DFT results

Compound	Case	Method	Remark	Result
free-standing β-Ga2O3 (010) slab (C2/m phase) with 5 cation layers	indices based on a 12.2 × 3.0 × 5.8 Å unit cell, bare surfaces	one-shot HSE06 on r2SCAN+rVV10 orbitals and geometries	not checked against measurements; it may have no barrier to the lower form; only metastable; the k-mesh can miss a band edge	depth of the valence band maximum below the higher of the two surface vacuum levels 7.99 eV; ionization energy (IE) on the side with the lower vacuum energy 7.23 eV; E_vac − E_CBM at the surface with the higher vacuum level 4.99 eV; EA (lower-vacuum-level face) 4.22 eV; calculated E_g (counting any surface states) 3.01 eV
the gas-phase dissociative electron attachment e⁻ + Ir(MeCp)(CO)2 → Ir(CO)2⁻ + MeCp	-	B2GP-PLYP-D3(BJ)//ωB97X-D3(BJ)	not checked against measurements	0 K thermochemical limit for the reaction 2.02 eV